Task: estimate the r2SCAN+D3(BJ) result for a sheet of AgGaP2S6 (space group No. 5) (1 ML).
Answer: electron effective mass 0.49 electron masses

Task: estimate the SCAN result for MgHgZnS3 (space group Imm2).
Answer: electron effective mass 0.18 electron masses

Q: What does TM give for ThOHCl (space group No. 166)?
A: The electron effective mass is 3.70 electron masses.

Q: What does r²SCAN give for KRb2Tl3I6 (space group C2/m)?
A: The electron effective mass is 0.44 electron masses.

Q: What does r²SCAN give for a sheet of Sn2O3 (space group No. 148) (1 ML)?
A: The electron effective mass is 0.72 electron masses.

Q: What does LDA give for a sheet of Sn2Pt2SSe7 (space group No. 8) (2 layers thick)?
A: The electron effective mass is 0.69 electron masses.

Q: What does GGA-PBEsol give for SrPbHf2O6 (space group No. 8)?
A: The electron effective mass is 0.63 electron masses.

Task: estimate the HSEsol result for a sheet of CaZnAsCl (space group No. 166) (2 layers thick).
Answer: electron effective mass 0.11 electron masses

Task: estimate the HSE06+D3(BJ) result for Mg2VI6 (space group No. 12) (remark: doubtful).
Answer: electron effective mass 0.59 electron masses

Task: estimate the LAK result for a sheet of SbTeBr (space group No. 156) (1 ML).
Answer: electron effective mass 0.17 electron masses

Q: What does r2SCAN+rVV10 give for Ca2AlTaO6 (space group P21/c)?
A: The electron effective mass is 1.41 electron masses.

Task: estimate the GGA-PBEsol result for KNa2YCl6 (space group R-3) (remark: doubtful).
Answer: electron effective mass 3.71 electron masses

Task: estimate the GGA-PBEsol result for Au3TaSe4 (space group No. 215).
Answer: electron effective mass 0.17 electron masses

Task: estimate the rVV10 result for a sheet of PdSe6I2 (space group No. 2) (2 layers thick).
Answer: electron effective mass 2.17 electron masses

Q: What does mBJ give for Ca3SiO (space group No. 74)?
A: The electron effective mass is 0.14 electron masses.

Task: estimate the LDA result for Li3Al2GaS6 (space group No. 8) (remark: doubtful).
Answer: electron effective mass 0.40 electron masses

Task: estimate the HISS+SOC result for ZnGa4As4S (space group No. 160).
Answer: electron effective mass 0.09 electron masses

Task: estimate the r2SCAN+rVV10 result for CaZrNi2Sb2 (space group No. 160) (remark: doubtful: the gap is so narrow that the bands may be inverted).
Answer: electron effective mass 0.49 electron masses

Task: estimate the WC result for Sb2OS2 (space group No. 36) (remark: doubtful: it relaxed to a cell whose proportions differ from the given one's by over 8%).
Answer: electron effective mass 0.44 electron masses

Task: estimate the GGA-PBEsol result for BaGe7As3P9 (space group No. 1) (remark: doubtful).
Answer: electron effective mass 0.53 electron masses

Task: estimate the r²SCAN result for NaSr4Ta3O12 (space group Im-3m).
Answer: electron effective mass 0.77 electron masses

Task: estimate the SG4 result for Ga2NbPO8 (space group No. 81).
Answer: electron effective mass 1.62 electron masses

Task: estimate the GGA-PBEsol result for BaSn2Te3 (space group No. 2) (remark: doubtful).
Answer: electron effective mass 0.16 electron masses

Task: estimate the r2SCAN+SOC result for Cd2ZnSeTe2 (space group Cmc21).
Answer: electron effective mass 0.10 electron masses